crystal  case  functional  remark  segregation energy from a substitutional site in bulk IrAl (negative if bound) [eV]
IrAl (CsCl prototype), Σ3 (111)[1$\bar{1}$0] symmetric tilt grain boundary, Co on Ir site  substituting on the most compressed Ir site, one solute atom per 0.62 nm²  DFT-r2SCAN  not checked against measurements  0.65